First-principles data

## (1,3-cyclohexadiene)(methylcyclopentadienyl)iridium adsorbed on Ir(111), with a quarter layer of O in fcc hollows (2×2), undissociated, 0.98 molecules/nm²
vdW-DF2 results
remark: not checked against measurements; partly dissociated, with a bond stretched by over 18%; a bond of the surface opens
adsorption energy E_ads (negative = exothermic): -1.16 eV

## CH3CH2I adsorbed on ethylbenzene-precovered Ru(0001) (1.3 PhEt/nm²), 1.59 nm² cell, PhEt: ethylbenzene
RPBE//rev-vdW-DF2 results
remark: the same calculation in rev-vdW-DF2 missed its lab check on clean surfaces
E_ads (negative if bound): -0.08 eV

## EtSH adsorbed on fluorinated bixbyite Y2O3(111), with 9.3 F per nm², undissociated, 0.52 molecules/nm²
RPBE-D3//r2SCAN+rVV10 results
remark: not checked against measurements; one of several forms of this termination
adsorption energy E_ads (negative = exothermic): -0.59 eV

## RhCl3(ads) on NH-precovered Rh(111) with a NH areal density of 7.9 × 10^14 cm⁻², supercell area of 1.01 nm²
RPBE//rev-vdW-DF2 results
remark: the same calculation in rev-vdW-DF2 missed its lab check on clean surfaces
E_ads (negative if bound): -1.98 eV

## Si2H6 adsorbed on Mo(110) precovered with 2.3 acac per nm², 1.75 nm² cell, acac: acetylacetonate
r2SCAN+rVV10//rev-vdW-DF2 results
remark: the same calculation in rev-vdW-DF2 missed its lab check on clean surfaces; it may split as it lands; the layer has a lower arrangement that the search missed
E_ads (negative if bound): -2.02 eV

## H2 on RuAl(100) with Al termination and an H precoverage of 20.5 per nm², supercell area of 1.07 nm²
rev-vdW-DF2 results
remark: this method missed its lab check on clean surfaces
E_ads (negative if bound): -0.37 eV
adsorption energy difference from the bare surface (positive if weaker): -0.32 eV

## 2,2,6,6-tetramethyl-3,5-heptanedione (enol) adsorbed on hydroxylated anatase TiO2(001), with 4.7 terminal OH per nm², undissociated, 0.39 molecules/nm²
RPBE-D3//r2SCAN+rVV10 results
remark: not checked against measurements; the real surface's reconstruction is left out
adsorption energy E_ads (negative = exothermic): -1.04 eV

## aniline adsorbed on hydroxylated α-Al2O3(1-102), with 4.1 terminal OH and 4.1 bridging OH per nm², undissociated, 0.82 molecules/nm²
ωB97M-V//r2SCAN+rVV10 results
remark: not checked against measurements
adsorption energy E_ads (negative = exothermic): -2.13 eV

## BCl3/F-covered AlN(0001), 3 F per 4 top Al, undissociated, 1.00 molecules/nm²
ωB97M-V//r2SCAN+rVV10 results
remark: not checked against measurements; the slab has an unscreened polarization field; a bond of the surface opens
adsorption energy E_ads (negative = exothermic): -2.01 eV

## Al(dmap)(CH3)2 adsorbed on Al/Ni-terminated NiAl(110) precovered with 2.4 dmap per nm², 1.64 nm² cell, dmap: 1-dimethylamino-2-propoxide
r2SCAN+rVV10//rev-vdW-DF2 results
remark: the same calculation in rev-vdW-DF2 missed its lab check on clean surfaces; the layer has a lower arrangement that the search missed
E_ads (negative if bound): -0.57 eV

## Ta(NtBu)(NEt2)3 adsorbed on fluorinated β-Ga2O3(010), with 2.9 terminal F and 8.7 bridging F per nm², undissociated, 0.49 molecules/nm²
ωB97M-V//r2SCAN+rVV10 results
remark: not checked against measurements; the surface is metastable, as it has a lower form
adsorption energy E_ads (negative = exothermic): -3.31 eV